[r2SCAN on HSE06 geometries] zinc-blende gallium monoarsenide, point defect Na_Ga, charge -1, spin 1/2, about C3v symmetry, nucleus: As with 4 Ga at 2.45 to 2.46 Å, 3.59 Å from the atom with the most spin, mean of 3 alike (remark: the isotropic part lacks core polarization; in a test radical the isotropic part was over 25% off the all-electron value): ⁷⁵As isotropic hyperfine coupling constant a_iso = 34.4 MHz, ⁷⁵As dipolar hyperfine coupling A_dip (A∥ = A_iso + 2A_dip) = 18.9 MHz